Calculations on CoPtO₂ delafossite with r2SCAN+U yield a distance between the nearest cobalt and oxygen atoms of 1.90 Å and a distance between the nearest platinum and oxygen atoms of 2.00 Å.

Calculations on monoclinic Cs₂Ag₂ThSe₄ [C2/m, #12] (300 K) with r2SCAN+rVV10 yield a median phonon MFP for thermal transport of 19 nm, a median vg (heat carriers) of 1.5 km s⁻¹ and a thermal-conductivity-weighted median phonon lifetime of 13 ps.

With r2SCAN+rVV10, we obtain for orthorhombic Nd₄N₂Te₃ [Pnma, #62] (600 K) a phonon thermal conductivity in the a direction inside one 100 nm grain of 0.52 W m⁻¹ K⁻¹, a κL along b in a single 100 nm grain of 0.99 W m⁻¹ K⁻¹ and a κL ∥ c (within one 100 nm grain) of 0.55 W m⁻¹ K⁻¹.

Calculations on rhombohedral CaTi(BO₃)₂ [R3̄, #148] with r2SCAN meta-GGA yield a mean atomic volume of 10.4 Å3/atom.